{"compound": "Sc2MgCu3", "space_group": "P-3m1", "method": "r2SCAN", "CIELAB lightness L*": 73, "redness (a*)": 10, "CIE b*": 12, "CIELAB chroma C*": 16}
{"compound": "Ba2Cu4GaGe3", "space_group": "P-4m2", "method": "r2SCAN", "CIELAB lightness L*": 76, "redness (a*)": 4, "CIE b*": 19, "CIELAB chroma C*": 19}